DFT results

Formula  Space group  Case  Theory  Remark  Result
LiRhF₄  Cmmm, #65  uniaxial strain ∥ [010]: +2.4%, transverse dimensions constant  DFT (r2SCAN)  without LO-TO splitting  highest phonon wavenumber at q = 0 (without LO–TO splitting) 569 cm⁻¹
In₄AsBi₃  P4̄3m, #215  -  hybrid DFT (HSE06)  without LO-TO splitting  highest phonon wavenumber at q = 0 (without LO–TO splitting) 185 cm⁻¹
HgSb₂Se₂Cl₂  C2/m, #12  (001)-plane biaxial strain: +0.8%  DFT (r2SCAN)  -  unit cell dimension a 14.96 Å; lattice parameter b 4.001 Å; lattice parameter c 7.282 Å; calculated density 5.364 g/cm^3; average distance from each atom to its closest neighbor 2.798 Å; minimum distance from Se to its nearest neighbors 2.640 Å
ZrTeS₄  P2/m, #10  under +1.8% shear between [100] and [010]  SOGGA11-X  -  calculated direct band gap 3.070 eV
Sc₂HfZrN₂O₄  C2, #5  -  DFT-PBEsol  without LO-TO splitting  highest phonon wavenumber at q = 0 (without LO–TO splitting) 828 cm⁻¹
Cd₃HgZn₂Se₆  P1, #1  -  DFT (r2SCAN)  -  mean Hg–neighbor distance (4 nearest neighbors) 2.672 Å
MgGaAlSeSTe₂  P1, #1  (010)-plane biaxial strain: +1%  DFT (r2SCAN)  doubtful: two programs disagree under PBEsol  minimum distance from Ga to its nearest neighbors 2.330 Å
Zr₂SnSe₃Te₃  P3m1, #156  -  hybrid DFT (HSE06)  doubtful: it includes the strain energy of another functional's geometry  E_f -1.0 eV per atom
Ti₃Co₂Cu  P3̄m1, #164  -  DFT (LDA)  -  net spin moment 0.0 μ_B/atom
RbCsPtF₆  P312, #149  -  hybrid DFT (HSE06)  -  mean atomic volume 23 Å³/atom
CsMgSbBr₆  P312, #149  -  HISS  -  calculated direct band gap 4.153 eV
TaPt₂  Immm, #71  under an applied pressure of 6 GPa  hybrid DFT (HSE06)  -  lowest Γ-point phonon frequency excluding acoustic modes (imaginary reported as negative) 115.6 cm⁻¹
tricopper silicide (Cu₃Si)  P4/mmm, #123  -  DFT (r2SCAN)  -  mean atomic volume 12 Å³/atom
LaNi₂Mg  R3̄m, #166  with the lattice vectors of LaNi₂In  HSE12s+SOC  -  calculated band gap Eg 0.0 eV
BaHg₂  Imma, #74  with the lattice vectors of BaIn₂  hybrid DFT (HSE06)  -  electronic density of states near the Fermi level (within about 0.2 eV) 0.690 states/eV per atom
TaMo3  P4/mmm  -  TM  -  electronic density of states near the Fermi level (within about 0.2 eV) 0.499 states/eV per atom; mean Fermi speed 6.669 10⁵ m/s